crystal & space group & case & method & result \\
\hline
Ti$_{3}$Sn & Cmcm, orthorhombic & - & OFR2 & cell volume per atom 17.5 A^3/atom \\
Nb$_{4}$Cr & I4/m, tetragonal & - & PET-OMat-S (machine-learned potential) & C11 208.5 GPa; C12 184.9 GPa; C13 145.1 GPa; C33 262.0 GPa; C44 -6.53 GPa \\
PdPtCu$_{4}$Zn$_{6}$ & I4/mmm, tetragonal & - & AM05 & calculated band gap E$_{g}$ 0.00 eV \\
CrTi$_{2}$Te$_{4}$ & C2/m, monoclinic & spins parallel & r2SCAN meta-GGA & net magnetization 0.30 Bohr magnetons per atom \\
VCrGaC & P$\bar{3}$m1, trigonal & - & DFT (PBEsol) & formation energy -0.40 eV atom⁻¹ \\
C$_{4}$Cl$_{3}$CoO$_{4}$Ge & R3, rhombohedral & - & rVV10 & cell volume per atom 19.0 A^3/atom \\
W3Au & Pm-3n & +1.6% uniaxial strain along [111], other dimensions held & r2SCAN meta-GGA & strain energy 4.027 meV/atom; uniaxial stress σ (positive in tension) 5.047 GPa \\
Sr2Os4GeP3 & Amm2 & at 9 GPa & N12 & calculated band gap E$_{g}$ 0.00 eV \\